Calculated properties

1. CrF3·9H2O (R3): r2SCAN+U+rVV10 energy above hull 5 meV/atom, density 1.69 g/cm³
2. tetragonal SmTbO₂Br₂ (No. 99): r2SCAN+rVV10 (remark: 4f levels left out) energy above hull 3 meV/atom, density 6.82 g/cm³